When LaRhGe3 [I4mm] is calculated with r2SCAN meta-GGA, the energy below which phonons contribute half of the electrical resistivity at 77 K is 13 meV. When BaCuAl2 [No. 63] is calculated with r2SCAN meta-GGA, the energy below which phonons contribute half of the electrical resistivity at 77 K is 10 meV. We ran PBEsol + SOC on Ca3AuIn3Ge2 [No. 189] and found that its energy below which phonons contribute half of the electrical resistivity at 77 K is 12 meV. We ran r2SCAN meta-GGA on Ta2GaC MAX phase [No. 194] and found that its energy below which phonons contribute half of the electrical resistivity at 77 K is 15 meV. We ran r2SCAN meta-GGA on NdIrGe [No. 62] and found that its energy below which phonons contribute half of the electrical resistivity at 77 K is 9.3 meV. We ran r2SCAN meta-GGA on CaNi2Zn3 [P6/mmm] and found that its energy below which phonons contribute half of the electrical resistivity at 77 K is 15 meV. We ran r2SCAN meta-GGA on MoPt2-type VNi2 and found that its energy below which phonons contribute half of the electrical resistivity at 77 K is 20 meV. When C15 HoIr2 is calculated with r2SCAN meta-GGA, the energy below which phonons contribute half of the electrical resistivity at 77 K is 10 meV. We ran r2SCAN meta-GGA on BaPdSi [No. 198] and found that its energy below which phonons contribute half of the electrical resistivity at 77 K is 10 meV. We ran r2SCAN meta-GGA on Zr6ON [R-3] and found that its energy below which phonons contribute half of the electrical resistivity at 77 K is 18 meV. We ran r2SCAN meta-GGA on MgRh4Zn2Ge [P4/mmm] and found that its energy below which phonons contribute half of the electrical resistivity at 77 K is 15 meV. When Rb [Im-3m] is calculated with r2SCAN meta-GGA, the energy below which phonons contribute half of the electrical resistivity at 77 K is 4.4 meV. When ThNiSi [I41md] is calculated with PBEsol + SOC, the energy below which phonons contribute half of the electrical resistivity at 77 K is 10 meV. We ran r2SCAN meta-GGA on YPt2B [No. 180] and found that its energy below which phonons contribute half of the electrical resistivity at 77 K is 9.6 meV. We ran r2SCAN meta-GGA on BaMgAgGe2 [I-4m2] and found that its energy below which phonons contribute half of the electrical resistivity at 77 K is 12 meV. We ran PBEsol + SOC on CaIr2Ge2 [No. 139] and found that its energy below which phonons contribute half of the electrical resistivity at 77 K is 12 meV.